{"formula": "additional O atom in a-W64B20N16", "case": "in one cell, at the highest saddle of the easiest endless path, with nearby atoms W 1.93, W 1.98, W 2.10 Å away, without zero-point energy", "xc": "r²SCAN", "remark": "not checked against measurements; for H in metallic glasses such barriers are mostly above the measured ones; a learned potential made the glass", "activation energy for permeation per atom relative to triplet O2 gas [eV]": -0.44, "activation energy of the diffusion coefficient [eV]": 2.57}
{"formula": "an extra C atom in amorphous Ir45Ta55", "case": "mean over cells, without zero-point energy", "xc": "RPBE on rescaled r2SCAN geometries", "remark": "not checked against measurements; for H in metallic glasses such barriers are mostly above the measured ones; a learned potential made the glass", "Q_perm per atom, from diamond [eV]": 1.26, "activation energy of the diffusion coefficient [eV]": 2.62}
{"formula": "additional N atom in a-TaC", "case": "in one cell, at the highest saddle of the easiest endless path, with nearby atoms C 1.46, Ta 1.93, Ta 1.96, Ta 2.46 Å away, without zero-point energy", "xc": "r²SCAN", "remark": "not checked against measurements; for H in metallic glasses such barriers are mostly above the measured ones; a learned potential made the glass", "activation energy of permeability (per atom, from N2 gas) [eV]": 2.02}
{"formula": "additional Cl atom in a-Mo2C", "case": "mean over cells, without zero-point energy", "xc": "PBEsol on rescaled r2SCAN geometries", "remark": "not checked against measurements; an unconverged hop may be higher; for H in metallic glasses such barriers are mostly above the measured ones; a learned potential made the glass", "activation energy of permeability (per atom, from Cl2 gas) [eV]": 3.93}
{"formula": "an extra B atom in amorphous Ti37Al27C36", "case": "in one cell, at the highest saddle of the easiest endless path, with nearby atoms Al 2.06, Al 2.10, Ti 2.20, Al 2.31 Å away, without zero-point energy", "xc": "r²SCAN", "remark": "not checked against measurements; for H in metallic glasses such barriers are mostly above the measured ones; a learned potential made the glass", "activation energy of permeation per atom, relative to α-rhombohedral B [eV]": 1.56}
{"formula": "additional N atom in a-Ta50C25N25", "case": "mean over cells, without zero-point energy", "xc": "r²SCAN", "remark": "not checked against measurements; a cell of the glass isn't fully settled; the settled glass's own saddles weren't calculated, which makes the barrier unsure; leaves out a cell with no converged saddle; exchange with the host's own atoms wasn't searched, and may be easier; for H in metallic glasses such barriers are mostly above the measured ones; a learned potential made the glass", "activation energy of permeability (per atom, from N2 gas) [eV]": 1.43}
{"formula": "additional O atom in a-Ti38B25N37", "case": "in one cell, at the highest saddle of the easiest endless path, with nearby atoms B 1.49, B 1.69, B 1.73, Ti 2.04, Ti 2.61 Å away, without zero-point energy", "xc": "RPBE on rescaled r2SCAN geometries", "remark": "not checked against measurements; for H in metallic glasses such barriers are mostly above the measured ones; a learned potential made the glass", "activation energy for permeation per atom relative to triplet O2 gas [eV]": -0.57}
{"formula": "additional Cl atom in a-Ti35Al15N50", "case": "in one cell, at the highest saddle of the easiest endless path, with nearby atoms Al 2.14, Ti 2.32, Ti 2.36, Ti 2.63 Å away, without zero-point energy", "xc": "PBEsol on rescaled r2SCAN geometries", "remark": "not checked against measurements; the glass itself settled at a saddle, which makes this unsure; a cell of the glass isn't fully settled; the settled glass's own saddles weren't calculated, which makes the barrier unsure; one hop may have a higher saddle; an unconverged hop may be higher; for H in metallic glasses such barriers are mostly above the measured ones; a learned potential made the glass", "activation energy of permeability (per atom, from Cl2 gas) [eV]": 1.77}